Calculated properties

Within r2SCAN+rVV10, a randomly mixed alloy of LaBi0.5Te0.5 in #225 is found to have a formation energy per atom of -1.59 eV per atom.